Simulation summary

When the CH3CNCH3–ScSi(010) adsorption system (scandium/silicon surface termination, Miller indices in the c < a < b setting) is calculated with rev-vdW-DF2 (remark: the program warned about an electronic state), the shortest bond from adsorbate C to surface Sc is 2.35 Å, the shortest bond from adsorbate N to surface Sc is 2.14 Å, the C-C bond length within the adsorbate is 1.51 Å and the longest C-N bond length within the adsorbate is 1.45 Å.
When gaseous FeOF2⁻ (anion of: difluorooxoiron) is calculated with ωB97M-V//ωB97X-D3(BJ), the ground-state spin multiplicity is 6.
When the reaction CH2NH2* → CH2NH* + H* on Si-terminated hexagonal MoSi2(10-11) is calculated with harmonic transition-state theory on optB88-vdW//rev-vdW-DF2 (remark: the same calculation in rev-vdW-DF2 missed its lab check on barriers; the surface itself rearranges), the log10 of the forward rate constant in s⁻¹ (200 °C) is 5.2, the log10 of the forward rate constant in s⁻¹ (300 °C) is 6.6 and the log10 of the forward rate constant in s⁻¹ (400 °C) is 7.6.
When the surface reaction NH3* + F* → NH2* + HF* on the Al-terminated Al3Ti(110) surface is calculated with harmonic transition-state theory on optB88-vdW//rev-vdW-DF2 (remark: the same calculation in rev-vdW-DF2 missed its lab check on barriers), the log10 of the backward rate constant in s⁻¹ (300 °C, per site at unit coverages) is 7.9.
When Ruddlesden-Popper Sr5Ti4O13 ((001) film clamped to the lattice of SrMoO3, space group Cmc21, the ideal Ruddlesden-Popper cell's axes a ≤ b) is calculated with PBEsol on r²SCAN+rVV10 geometries (remark: not checked against measurements), the mean Born effective charge of O along a is -2.95 e, the mean Born effective charge of O along b is -2.95 e and the mean Born effective charge of O along c is -2.99 e.
When a Zn atom (neighbours O at 1.90, 1.99 and 2.06 Å; nearest metal Zn at 2.73 Å; 1.7 Å from the defect) with the most spin in its sphere at an O vacancy (charge +1; the missing O was bonded to 1 Ga and 2 Zn; nearest metals Zn at 1.7 Å, Zn at 1.8 Å, Ga at 2.5 Å, Zn at 2.7 Å and Zn at 2.8 Å) in amorphous gallium-zinc oxide (1:5 Ga:Zn) is calculated with LAK on r²SCAN geometries (remark: not checked against measurements; a learned potential made the glass; the isotropic part lacks core polarization; this form is never the stable one in HSE06), the isotropic ⁶⁷Zn hyperfine coupling is 327 MHz, the principal ⁶⁷Zn hyperfine value (smallest in size) is 313 MHz, the principal ⁶⁷Zn hyperfine value (middle in size) is 316 MHz and the principal ⁶⁷Zn hyperfine value (largest in size) is 351 MHz.
We ran r²SCAN-D4//ωB97X-D3(BJ) on gaseous WCl5(C2H4) (name: pentachloro(ethylene)tungsten) (remark: not checked against measurements) and found that its vertical ionization energy is 8.20 eV, its adiabatic ionization energy is 8.09 eV, its vertical electron affinity is 2.88 eV, its adiabatic electron affinity is 3.23 eV and its anion vertical detachment energy is 3.41 eV.
When the aqueous conversion of [Zn(C3H5NO2S)(H2O)2] (distorted trigonal bipyramidal, singlet, ligand bound by 1 amine N, 1 carboxyl O and 1 thiol S) to [Zn(C3H5NO2S)(H2O)3] (trigonal bipyramidal, singlet, ligand bound by 1 amine N and 1 thiol S) (balanced by liquid water; ligand, in any protonation state: L-cysteinate) is calculated with ωB97M-V/SMD//B3LYP-D4 with no outer waters (remark: not checked against measurements), the standard Gibbs energy change at 25 °C is 11.3 kJ/mol.
When gaseous GeH2 (name: germylene) is calculated with ωB97X-D3(BJ), the harmonic wavenumber (mode 1 of 3 in ascending order) is 959 cm-1, the harmonic wavenumber (mode 2 of 3 in ascending order) is 1969 cm-1 and the harmonic wavenumber (mode 3 of 3 in ascending order) is 1973 cm-1.
We ran scalar-relativistic r²SCAN on a single gas-phase pair of neutral Be and Zr atoms (lowest-energy electronic solution found, head-on encounter, energy as ECM) (remark: not checked against measurements) and found that its distance of closest approach (at 300 eV) is 0.543 Å, its distance of closest approach (at 1000 eV) is 0.3493 Å and its distance of closest approach (at 3000 eV) is 0.206 Å.
When gaseous AcOMe (name: methyl acetate) is calculated with ωB97M-V//ωB97X-D3(BJ), the O 2p share of the orbital emptied by vertical ionization is 86 %, the C 2p share of the orbital emptied by vertical ionization is 10 % and the root-mean-square radius of the orbital emptied by vertical ionization is 1.3 Å.
We ran a collision-limit estimate on PBE0-D3(BJ) with Lindemann falloff on the gas-phase reaction WH2Cp2 → WH2Cp + Cp (remark: not checked against measurements; a ground state's spin is unsure; the products need a change of spin) and found that its log10 of an upper bound on the rate constant in s⁻¹ (300 °C, in 100 Pa of N2) is -25.3.